compound & symmetry & functional & elastic Debye temperature [K] \\
\hline
Au2 Ca1 Mg1 & R-3m, rhombohedral & DFT (PBEsol) & 192.5 \\